{"formula": "zircon-type holmium orthovanadate", "case": "holes", "xc": "r2SCAN + spin-orbit coupling", "Seebeck coefficient at 300 K (doping 1e+18 per cm³) [μV/K]": 720, "Seebeck coefficient at 300 K (doping 1e+19 per cm³) [μV/K]": 522, "Seebeck coefficient at 300 K (doping 1e+20 per cm³) [μV/K]": 325, "Seebeck coefficient at 300 K (doping 1e+21 per cm³) [μV/K]": 147}
{"formula": "La2Zr2O5Se2", "sg": "I4/mmm", "case": "electrons", "xc": "r2SCAN + spin-orbit coupling", "Seebeck coefficient at 300 K (doping 1e+18 per cm³) [μV/K]": -581, "Seebeck coefficient at 300 K (doping 1e+19 per cm³) [μV/K]": -383, "Seebeck coefficient at 300 K (doping 1e+20 per cm³) [μV/K]": -191, "Seebeck coefficient at 300 K (doping 1e+21 per cm³) [μV/K]": -38}
{"formula": "Ba2Y2O5", "sg": "C2/m", "case": "electrons", "xc": "r2SCAN + spin-orbit coupling", "Seebeck coefficient at 300 K (doping 1e+18 per cm³) [μV/K]": -513, "Seebeck coefficient at 300 K (doping 1e+19 per cm³) [μV/K]": -317, "Seebeck coefficient at 300 K (doping 1e+20 per cm³) [μV/K]": -138, "Seebeck coefficient at 300 K (doping 1e+21 per cm³) [μV/K]": -38}
{"formula": "yttrium silver sulfide (YAg3S3)", "sg": "R-3", "case": "holes", "xc": "r2SCAN + spin-orbit coupling", "Seebeck coefficient at 300 K (doping 1e+18 per cm³) [μV/K]": 583, "Seebeck coefficient at 300 K (doping 1e+19 per cm³) [μV/K]": 390, "Seebeck coefficient at 300 K (doping 1e+20 per cm³) [μV/K]": 222, "Seebeck coefficient at 300 K (doping 1e+21 per cm³) [μV/K]": 78}
{"formula": "wurtzite copper hydride", "case": "electrons", "xc": "HSE06 + spin-orbit coupling", "Seebeck coefficient at 300 K (doping 1e+18 per cm³) [μV/K]": -479, "Seebeck coefficient at 300 K (doping 1e+19 per cm³) [μV/K]": -283, "Seebeck coefficient at 300 K (doping 1e+20 per cm³) [μV/K]": -110, "Seebeck coefficient at 300 K (doping 1e+21 per cm³) [μV/K]": -28}
{"formula": "Sr2ScSbO6", "sg": "P21/c", "case": "electrons", "xc": "HSE06 + spin-orbit coupling", "Seebeck coefficient at 300 K (doping 1e+18 per cm³) [μV/K]": -483, "Seebeck coefficient at 300 K (doping 1e+19 per cm³) [μV/K]": -293, "Seebeck coefficient at 300 K (doping 1e+20 per cm³) [μV/K]": -141, "Seebeck coefficient at 300 K (doping 1e+21 per cm³) [μV/K]": -46}
{"formula": "Au2SbS2", "sg": "C2/m", "case": "holes", "xc": "r2SCAN + spin-orbit coupling", "remark": "The undoped crystal's own electrons and holes change the coefficient by 10 μV/K or more up to 10¹⁸ per cm³ at 600 K and up to 10¹⁹ at 900 K, and the second set's often at heavier doping and lower temperature too. Those values, of which some even have their sign reversed, hang on the gap, and on giving electrons and holes the same relaxation time. r2SCAN usually makes a gap too narrow. HSE06 gives these bands a gap of 1.18 eV", "Seebeck coefficient at 300 K (doping 1e+18 per cm³) [μV/K]": 519, "Seebeck coefficient at 300 K (doping 1e+19 per cm³) [μV/K]": 327, "Seebeck coefficient at 300 K (doping 1e+20 per cm³) [μV/K]": 176, "Seebeck coefficient at 300 K (doping 1e+21 per cm³) [μV/K]": 81}
{"formula": "samarium gold oxide (Sm3AuO6)", "sg": "P-1", "case": "electrons", "xc": "r2SCAN + spin-orbit coupling", "Seebeck coefficient at 300 K (doping 1e+18 per cm³) [μV/K]": -631, "Seebeck coefficient at 300 K (doping 1e+19 per cm³) [μV/K]": -433, "Seebeck coefficient at 300 K (doping 1e+20 per cm³) [μV/K]": -238, "Seebeck coefficient at 300 K (doping 1e+21 per cm³) [μV/K]": -65}
{"formula": "sulvanite-type Cu3TaS4", "sg": "P-43m", "case": "holes", "xc": "HSE06 + spin-orbit coupling", "Seebeck coefficient at 300 K (doping 1e+18 per cm³) [μV/K]": 576, "Seebeck coefficient at 300 K (doping 1e+19 per cm³) [μV/K]": 381, "Seebeck coefficient at 300 K (doping 1e+20 per cm³) [μV/K]": 206, "Seebeck coefficient at 300 K (doping 1e+21 per cm³) [μV/K]": 74}
{"formula": "barium zinc zirconium nitride (BaZnZr2N4)", "sg": "Cmcm", "case": "holes", "xc": "r2SCAN + spin-orbit coupling", "remark": "The undoped crystal's own electrons and holes change the coefficient by 10 μV/K or more up to 10¹⁹ per cm³ at 900 K, and the second set's often at heavier doping and lower temperature too. Those values hang on the gap, and on giving electrons and holes the same relaxation time. r2SCAN usually makes a gap too narrow. HSE06 gives these bands a gap of 1.49 eV", "Seebeck coefficient at 300 K (doping 1e+18 per cm³) [μV/K]": 616, "Seebeck coefficient at 300 K (doping 1e+19 per cm³) [μV/K]": 419, "Seebeck coefficient at 300 K (doping 1e+20 per cm³) [μV/K]": 228, "Seebeck coefficient at 300 K (doping 1e+21 per cm³) [μV/K]": 78}
{"formula": "CdSb-type zinc monoantimonide", "case": "holes", "xc": "HSE06 + spin-orbit coupling", "Seebeck coefficient at 300 K (doping 1e+18 per cm³) [μV/K]": 368, "Seebeck coefficient at 300 K (doping 1e+19 per cm³) [μV/K]": 179, "Seebeck coefficient at 300 K (doping 1e+20 per cm³) [μV/K]": 54}
{"formula": "lanthanum aluminum sulfide (La3AlS6)", "sg": "Cmc21", "case": "holes", "xc": "HSE06 + spin-orbit coupling", "Seebeck coefficient at 300 K (doping 1e+18 per cm³) [μV/K]": 572, "Seebeck coefficient at 300 K (doping 1e+19 per cm³) [μV/K]": 375, "Seebeck coefficient at 300 K (doping 1e+20 per cm³) [μV/K]": 187, "Seebeck coefficient at 300 K (doping 1e+21 per cm³) [μV/K]": 39}
{"formula": "barium tin sulfide (BaSnS2)", "sg": "P21/c", "case": "electrons", "xc": "HSE06 + spin-orbit coupling", "Seebeck coefficient at 300 K (doping 1e+18 per cm³) [μV/K]": -521, "Seebeck coefficient at 300 K (doping 1e+19 per cm³) [μV/K]": -326, "Seebeck coefficient at 300 K (doping 1e+20 per cm³) [μV/K]": -153, "Seebeck coefficient at 300 K (doping 1e+21 per cm³) [μV/K]": -45}
{"formula": "BaLaCuTeS2", "sg": "Cmcm", "case": "electrons", "xc": "r2SCAN + spin-orbit coupling", "Seebeck coefficient at 300 K (doping 1e+18 per cm³) [μV/K]": -474, "Seebeck coefficient at 300 K (doping 1e+19 per cm³) [μV/K]": -278, "Seebeck coefficient at 300 K (doping 1e+20 per cm³) [μV/K]": -107, "Seebeck coefficient at 300 K (doping 1e+21 per cm³) [μV/K]": -25}
{"formula": "Ca3Ga3SbSi2O14", "sg": "P321", "case": "electrons", "xc": "HSE06 + spin-orbit coupling", "Seebeck coefficient at 300 K (doping 1e+18 per cm³) [μV/K]": -391, "Seebeck coefficient at 300 K (doping 1e+19 per cm³) [μV/K]": -201, "Seebeck coefficient at 300 K (doping 1e+20 per cm³) [μV/K]": -63}
{"formula": "cubic antiperovskite Ca3GeO", "sg": "Pm-3m", "case": "electrons", "xc": "HSE06 + spin-orbit coupling", "Seebeck coefficient at 300 K (doping 1e+18 per cm³) [μV/K]": -340, "Seebeck coefficient at 300 K (doping 1e+19 per cm³) [μV/K]": -160, "Seebeck coefficient at 300 K (doping 1e+20 per cm³) [μV/K]": -54}
{"formula": "tetragonal silver tantalate", "case": "electrons", "xc": "r2SCAN + spin-orbit coupling", "Seebeck coefficient at 300 K (doping 1e+18 per cm³) [μV/K]": -564, "Seebeck coefficient at 300 K (doping 1e+19 per cm³) [μV/K]": -367, "Seebeck coefficient at 300 K (doping 1e+20 per cm³) [μV/K]": -187, "Seebeck coefficient at 300 K (doping 1e+21 per cm³) [μV/K]": -59}
{"formula": "Rb3(B12H12)Br", "sg": "R-3m", "case": "holes", "xc": "HSE06 + spin-orbit coupling", "Seebeck coefficient at 300 K (doping 1e+18 per cm³) [μV/K]": 712, "Seebeck coefficient at 300 K (doping 1e+19 per cm³) [μV/K]": 513, "Seebeck coefficient at 300 K (doping 1e+20 per cm³) [μV/K]": 316, "Seebeck coefficient at 300 K (doping 1e+21 per cm³) [μV/K]": 123}
{"formula": "sodium lithium aluminum phosphide (Na2LiAlP2)", "sg": "Cmce", "case": "electrons", "xc": "HSE06 + spin-orbit coupling", "Seebeck coefficient at 300 K (doping 1e+18 per cm³) [μV/K]": -538, "Seebeck coefficient at 300 K (doping 1e+19 per cm³) [μV/K]": -342, "Seebeck coefficient at 300 K (doping 1e+20 per cm³) [μV/K]": -161, "Seebeck coefficient at 300 K (doping 1e+21 per cm³) [μV/K]": -38}
{"formula": "ZrC5H5Br3", "sg": "P-1", "case": "holes", "xc": "r2SCAN + spin-orbit coupling", "Seebeck coefficient at 300 K (doping 1e+18 per cm³) [μV/K]": 615, "Seebeck coefficient at 300 K (doping 1e+19 per cm³) [μV/K]": 418, "Seebeck coefficient at 300 K (doping 1e+20 per cm³) [μV/K]": 228, "Seebeck coefficient at 300 K (doping 1e+21 per cm³) [μV/K]": 76}
{"formula": "cubic perovskite rubidium magnesium fluoride", "sg": "Pm-3m", "case": "electrons", "xc": "HSE06 + spin-orbit coupling", "Seebeck coefficient at 300 K (doping 1e+18 per cm³) [μV/K]": -396, "Seebeck coefficient at 300 K (doping 1e+19 per cm³) [μV/K]": -206, "Seebeck coefficient at 300 K (doping 1e+20 per cm³) [μV/K]": -65}
{"formula": "Ag2HgSiS4", "sg": "I-42m", "case": "electrons", "xc": "HSE06 + spin-orbit coupling", "Seebeck coefficient at 300 K (doping 1e+18 per cm³) [μV/K]": -298, "Seebeck coefficient at 300 K (doping 1e+19 per cm³) [μV/K]": -125, "Seebeck coefficient at 300 K (doping 1e+20 per cm³) [μV/K]": -34}
{"formula": "La2Ti2O5Se2", "sg": "C2/m", "case": "electrons", "xc": "HSE06 + spin-orbit coupling", "Seebeck coefficient at 300 K (doping 1e+18 per cm³) [μV/K]": -534, "Seebeck coefficient at 300 K (doping 1e+19 per cm³) [μV/K]": -337, "Seebeck coefficient at 300 K (doping 1e+20 per cm³) [μV/K]": -147, "Seebeck coefficient at 300 K (doping 1e+21 per cm³) [μV/K]": -45}
{"formula": "magnesium tantalum nitride (Mg2TaN3)", "sg": "Cmc21", "case": "electrons", "xc": "r2SCAN + spin-orbit coupling", "Seebeck coefficient at 300 K (doping 1e+18 per cm³) [μV/K]": -530, "Seebeck coefficient at 300 K (doping 1e+19 per cm³) [μV/K]": -334, "Seebeck coefficient at 300 K (doping 1e+20 per cm³) [μV/K]": -158, "Seebeck coefficient at 300 K (doping 1e+21 per cm³) [μV/K]": -65}
{"formula": "CuGaTeSe", "sg": "Cc", "case": "holes", "xc": "HSE06 + spin-orbit coupling", "Seebeck coefficient at 300 K (doping 1e+18 per cm³) [μV/K]": 420, "Seebeck coefficient at 300 K (doping 1e+19 per cm³) [μV/K]": 242, "Seebeck coefficient at 300 K (doping 1e+20 per cm³) [μV/K]": 110, "Seebeck coefficient at 300 K (doping 1e+21 per cm³) [μV/K]": 40}
{"formula": "skutterudite cobalt triantimonide", "case": "holes", "xc": "HSE06 + spin-orbit coupling", "Seebeck coefficient at 300 K (doping 1e+18 per cm³) [μV/K]": 237, "Seebeck coefficient at 300 K (doping 1e+19 per cm³) [μV/K]": 78, "Seebeck coefficient at 300 K (doping 1e+20 per cm³) [μV/K]": 47}
{"formula": "SrMgP2O7", "sg": "P21/c", "case": "holes", "xc": "HSE06 + spin-orbit coupling", "remark": "The holes are so heavy that they may hop rather than move in bands, which the calculation assumes", "Seebeck coefficient at 300 K (doping 1e+18 per cm³) [μV/K]": 764, "Seebeck coefficient at 300 K (doping 1e+19 per cm³) [μV/K]": 566, "Seebeck coefficient at 300 K (doping 1e+20 per cm³) [μV/K]": 368, "Seebeck coefficient at 300 K (doping 1e+21 per cm³) [μV/K]": 171}
{"formula": "mercury cadmium telluride (Hg2CdTe3)", "sg": "Cc", "case": "holes", "xc": "HSE06 + spin-orbit coupling", "Seebeck coefficient at 300 K (doping 1e+18 per cm³) [μV/K]": 418, "Seebeck coefficient at 300 K (doping 1e+19 per cm³) [μV/K]": 240, "Seebeck coefficient at 300 K (doping 1e+20 per cm³) [μV/K]": 86, "Seebeck coefficient at 300 K (doping 1e+21 per cm³) [μV/K]": 27}
{"formula": "LaAs2 (lanthanum diarsenide)", "sg": "P21/c", "case": "electrons", "xc": "HSE06 + spin-orbit coupling", "Seebeck coefficient at 300 K (doping 1e+18 per cm³) [μV/K]": -453, "Seebeck coefficient at 300 K (doping 1e+19 per cm³) [μV/K]": -261, "Seebeck coefficient at 300 K (doping 1e+20 per cm³) [μV/K]": -99, "Seebeck coefficient at 300 K (doping 1e+21 per cm³) [μV/K]": -22}
{"formula": "BaWTeO5F2", "sg": "P21/c", "case": "electrons", "xc": "r2SCAN + spin-orbit coupling", "remark": "The electrons are so heavy that they may hop rather than move in bands, which the calculation assumes", "Seebeck coefficient at 300 K (doping 1e+18 per cm³) [μV/K]": -682, "Seebeck coefficient at 300 K (doping 1e+19 per cm³) [μV/K]": -484, "Seebeck coefficient at 300 K (doping 1e+20 per cm³) [μV/K]": -285, "Seebeck coefficient at 300 K (doping 1e+21 per cm³) [μV/K]": -78}
{"formula": "SiSeS", "sg": "Ima2", "case": "electrons", "xc": "HSE06 + spin-orbit coupling", "Seebeck coefficient at 300 K (doping 1e+18 per cm³) [μV/K]": -502, "Seebeck coefficient at 300 K (doping 1e+19 per cm³) [μV/K]": -306, "Seebeck coefficient at 300 K (doping 1e+20 per cm³) [μV/K]": -125, "Seebeck coefficient at 300 K (doping 1e+21 per cm³) [μV/K]": -33}
{"formula": "NaCl-type terbium nitride", "case": "electrons", "xc": "DFT-HSE06", "Seebeck coefficient at 300 K (doping 1e+18 per cm³) [μV/K]": -422, "Seebeck coefficient at 300 K (doping 1e+19 per cm³) [μV/K]": -230, "Seebeck coefficient at 300 K (doping 1e+20 per cm³) [μV/K]": -79}